Crystal & Space group & System & Functional & Remark & Surface energy [J/m²] \\
\hline
Rh2O3(II)-type Ga2O3 & - & (100) face, t_film = 3.7 Å & MACE-MPA-0 (machine-learned potential) & - & 1.20 \\
ordered BaS0.2Se0.8 & Immm & (100) face, t_film = 6.9 Å & HISS & doubtful: it includes the strain energy of another functional's geometry & 0.74 \\
Mg2TaN3 & C2/c & (110) face, t_film = 14.9 Å & r2SCAN+SOC & doubtful: it includes the strain energy of another functional's geometry & 1.61 \\
ScPdNiGa & F-43m & (110) face, t_film = 6.5 Å & SevenNet-l3i5 (machine-learned potential) & - & 0.96 \\
Mg2RhAu & P4/mmm & (110) face, t_film = 6.9 Å & MACE-MPA-0 (machine-learned potential) & - & 1.07 \\
In2GaP2Sb & Imm2 & (010) surface, 12.5 Å film & PET-OMat-S (machine-learned potential) & - & 0.58 \\
CaZn4Al2 & I4/mmm & (101) face, t_film = 8.2 Å & optB86b-vdW & doubtful: it includes the strain energy of another functional's geometry & 0.94 \\
B2 ScIr & Pm-3m & (110) face, t_film = 13.5 Å & DFT (LDA) & doubtful: it includes the strain energy of another functional's geometry & 2.27 \\
ZrGa2 & Cmmm & (010) face, t_film = 6.4 Å & DFT-PBEsol & - & 1.37 \\
Hf5ZrCo4 & P4/mmm & (110) surface, 8.9 Å film & DFT-PBEsol & - & 1.81 \\
CdTe & Pbca & (010) face, t_film = 13.8 Å & DFT-PBEsol & - & 0.18 \\
Rb2PtH6 & Fm-3m & (110) face, t_film = 11.9 Å & TPSS & doubtful: it includes the strain energy of another functional's geometry & 0.17 \\
SrTe3 & P-42_1m & (100) face, t_film = 11.6 Å & PBEsol+D3(BJ) & - & 0.67 \\
RaAg2SiSe4 & I222 & (001) face, t_film = 12.5 Å & PET-MAD-S 1.6 (machine-learned potential) & doubtful & 0.33 \\
ordered Mg0.25Cd0.25Hg0.5Te & R3m & (11-20) face, t_film = 4.6 Å & DFT-PBEsol & - & 0.21 \\
SrTl3 & Pm-3m & (111) surface, 8.4 Å film & vdW-DF3-opt1 & doubtful: it includes the strain energy of another functional's geometry & 0.57 \\